First-principles data

| Crystal | Space group | System | Functional | Incompressibility [GPa] |
|---|---|---|---|---|
| B₃AlN₂P₂ | P3m1, No. 156 | - | PET-OMat-S (machine-learned potential) | 172 |
| CoMn₃Te₄ | C2/m, No. 12 | - | MACE-MPA-0 (machine-learned potential) | 40 |
| NbTaSi₂ | P4/mmm, No. 123 | lattice parameters set to HfTaSi₂ values | DFT-PBEsol | 134 |
| NaKTaNbO₆ | R3, No. 146 | - | MACE-MPA-0 (machine-learned potential) | 65 |